DFT results

Q: What does r²SCAN give for monoclinic Ca2N2Br (C2/c) ((010) plane strained biaxially by +1%, remaining dimensions unchanged)?
A: The strain-induced change in total energy is 1.208 meV atom⁻¹ and the mean biaxial stress (tension positive) is 1.277 GPa.

Q: What does GGA-PBEsol give for monoclinic SrBaNa2B2O6 (Cm) (ε_biax = +1% in the (100) plane)?
A: The strain-induced change in total energy is 0.888 meV atom⁻¹ and the mean biaxial stress (tension positive) is 1.346 GPa.

Q: What does MACE-MPA-0 (machine-learned potential) give for Bi2S3 (Pccn) (+2.4% biaxial strain in the (001) plane)?
A: The strain-induced change in total energy is 4.845 meV atom⁻¹ and the mean biaxial stress (tension positive) is 1.031 GPa.

Task: estimate the rVV10 result for C5H13N3O3 (P-1) (+1% biaxial strain in the (001) plane) (remark: doubtful: the cell isn't fully relaxed).
Answer: strain-induced change in total energy 0.235 meV atom⁻¹ and mean biaxial stress (tension positive) 0.412 GPa

Task: estimate the DFT-LDA result for Ge5C7 (Cm) (-3.6% biaxial strain in the (001) plane, other dimensions held) (remark: doubtful).
Answer: strain-induced change in total energy 43.61 meV atom⁻¹

Q: What does PET-OMat-S (machine-learned potential) give for orthorhombic perovskite ZrSrO3 (Pnma) (ε_biax = +1% in the (100) plane)?
A: The strain-induced change in total energy is 2.428 meV atom⁻¹ and the mean biaxial stress (tension positive) is 2.708 GPa.

Q: What does BLYP give for trigonal RhCaO6Br (P312) (ε_biax = +2.4% in the (0001) plane)?
A: The strain-induced change in total energy is 9.968 meV atom⁻¹ and the mean biaxial stress (tension positive) is 5.003 GPa.

Task: estimate the PET-OMAD-S (machine-learned potential) result for Al3N2As (I-4m2) (-0.75% biaxial strain in the (001) plane).
Answer: strain-induced change in total energy 0.687 meV atom⁻¹ and mean biaxial stress (tension positive) -1.085 GPa

Task: estimate the PET-OMat-S (machine-learned potential) result for tetragonal Ce2PdIn8 intermetallic (P4/mmm) (under uniaxial strain of -3% in the [100] direction).
Answer: strain-induced change in total energy 5.962 meV atom⁻¹ and uniaxial stress (+ tensile, − compressive) -2.547 GPa

Q: What does MEAM (force field) give for L12 Co3Pt (ε_biax = -1.6% in the (110) plane)?
A: The strain-induced change in total energy is 7.846 meV atom⁻¹ and the mean biaxial stress (tension positive) is -6.333 GPa.

Task: estimate the MACE-MPA-0 (machine-learned potential) result for trigonal Ti3HfSi2C6 (P3m1) (+2.4% axial strain along [11-20] at fixed cross-section).
Answer: strain-induced change in total energy 5.366 meV atom⁻¹ and uniaxial stress (+ tensile, − compressive) 5.618 GPa

Task: estimate the r²SCAN result for tetragonal magnesium silver tin selenide MgAg2SnSe4 (I-42m) (ε_biax = -0.75% in the (110) plane).
Answer: strain-induced change in total energy 0.728 meV atom⁻¹ and mean biaxial stress (tension positive) -0.550 GPa

Q: What does MACE-MPA-0 (machine-learned potential) give for orthorhombic MoRh2Pt intermetallic (Pmm2) (+2.25% axial strain along [010] at fixed cross-section)?
A: The strain-induced change in total energy is 9.434 meV atom⁻¹ and the uniaxial stress (+ tensile, − compressive) is 8.893 GPa.

Q: What does PET-OMat-S (machine-learned potential) give for Pb2FeNbO6 (Fm-3m) (+2.4% uniaxial strain along [110], other dimensions held) (remark: not the ground state)?
A: The strain-induced change in total energy is 4.550 meV atom⁻¹ and the uniaxial stress (+ tensile, − compressive) is 3.292 GPa.

Q: What does PET-MAD-S 1.6 (machine-learned potential) give for monoclinic W18O49 (ε_biax = +1.5% in the (001) plane)?
A: The strain-induced change in total energy is 7.606 meV atom⁻¹ and the mean biaxial stress (tension positive) is 6.064 GPa.

Q: What does r²SCAN give for orthorhombic Cd3PbSeTe3 (Pmm2) (ε_biax = -0.5% in the (001) plane)?
A: The strain-induced change in total energy is 0.217 meV atom⁻¹ and the mean biaxial stress (tension positive) is -0.146 GPa.